Computed values

Q: What does rVV10 give for AgSe in C2/m?
A: The mean distance between the Ag site and its first-shell neighbors is 2.613 Å.

Task: estimate the HSE06 result for LaPdP in I4_1md.
Answer: average volume per atom 21.1 A^3/atom

Task: estimate the HSE06 result for VCu3 in Pm-3m.
Answer: magnetization M 0.98 Bohr magnetons per atom

Q: What does r2SCAN+SOC give for Cu3TaSe3Te in R3m (remark: doubtful: it includes the strain energy of another functional's geometry)?
A: The formation energy per atom is -0.53 eV atom⁻¹.